Q: What does r²SCAN+rVV10, from the optical spectrum give for Sn$_{4}$As$_{3}$ in R-3m, rhombohedral?
A: The free-carrier plasma energy is 5.18 eV.

Q: What does r²SCAN, from the optical spectrum give for LuSeS in P4/nmm, tetragonal?
A: The free-carrier plasma energy is 6.04 eV.